Calculated properties

Crystal; System; Functional; Remark; Result
clean (0001) surface of ruthenium; band of the Ru-N stretch of NH bonded to C and Ru (one mode per cell) at the reacting site after the step aniline → NHPh* + H* (aniline dissociates at a bond to H), cell area 1.0 nm²; rev-vdW-DF2; "not checked against measurements; the product may have lower forms"; IR intensity per cell with the field normal to the surface 2.8 km/mol
Si(110) slab with H atoms on the remaining surface sites; band of the bend of H bonded to two Si (one mode per cell) at the reacting site after the step SiH2Cl* → SiH* + HCl(g) (at two bonded surface atoms (Ge-SiH2Cl and Ge-H)), cell area 1.3 nm²; rev-vdW-DF2; "not checked against measurements; the product may have lower forms"; IR intensity per cell with the field normal to the surface 2.0 km/mol
amorphous SiO₂ surface model (OH coverage = 4.1 nm⁻²); "band of the bend of OH bonded to Si (the higher in wavenumber of 2 such; one mode per cell) at the reacting site before the step O-H* + O-SiH3* → (O)2SiH2* + H2 (earlier: SiH3(NiPr2) binds at O-H and loses NiPr2 as HNiPr2), cell area 1.5 nm²"; PBEsol; "not checked against measurements; one small patch, and a learned potential made the glass"; IR intensity per cell with the field normal to the surface 35 km/mol
β-Si₃N₄(0001) covered with NH₂ (6.0 nm⁻²) and NH (6.0 nm⁻²); band of the rock of NH2 bonded to Si (one mode per cell) at the reacting site after the step N-H* + SiH3(NiPr2) → N-SiH3* + HNiPr2, cell area 1.5 nm²; PBEsol; "not checked against measurements; the product may have lower forms; less sure, as it couples to atoms that were held"; IR intensity per cell with the field normal to the surface 0.3 km/mol
clean GaN(10-10); band of the bend of NH bonded to three Ga (2 modes per cell) at the reacting site after the step H2O(g) → OH* + H* (at two bonded surface atoms (bare Ga and bare N)), 1.3 nm² cell; PBEsol; "not checked against measurements; the product may have lower forms"; IR intensity per cell with the field normal to the surface 20 km/mol
hydroxylated α-Al₂O₃(0001) with a bridging OH density of 15.3 nm⁻²; "band of the C-H stretch of CH bonded to two C and Hf (the lower in wavenumber of 2 such; one mode per cell) at the reacting site after the step O-H* + Hf(MeCp)2Me(OMe) → O-Hf(MeCp)2(OMe)* + CH4, cell area 1.4 nm²"; rev-vdW-DF2; "not checked against measurements; the product may have lower forms"; IR intensity per cell with the field normal to the surface 1.6 km/mol
clean Si0.5Ge0.5(001)-2×1; "band of the bend of SiH bonded to two Cl and Si (the higher in wavenumber of 2 such; one mode per cell) at the reacting site after the step SiH2Cl2(g) → SiHCl2* + H* (at the two atoms of one dimer (bare Si and bare Si)), 2.5 nm² cell"; PBEsol; "not checked against measurements; the product may have lower forms; rough, from few k-points"; sum of the two in-plane components of the infrared intensity per cell 51 km/mol
hydroxylated monoclinic HfO2(-111), with 2.3 terminal OH and 2.3 bridging OH per nm²; band of the antisymmetric W-F stretch of F bonded to W (one mode per cell) at the reacting site after the step O-H* + WF6 → O-WF5* + HF, 1.3 nm² cell; PBEsol; "not checked against measurements; the product may have lower forms; rough, from few k-points"; sum of the two in-plane components of the infrared intensity per cell 150 km/mol
AlN(101̄0) with 1 ML NH₂ atop surface Al and 1 ML H atop surface N (one per site); "band of the rock of CH3 bonded to Si (the highest in wavenumber of 3 such; 3 modes per cell) at the reacting site after the step N-H* + SiMe3(NMe2) → N-SiMe3* + HNMe2, cell area 0.9 nm²"; PBEsol; "not checked against measurements; the product may have lower forms"; IR intensity per cell with the field normal to the surface 13 km/mol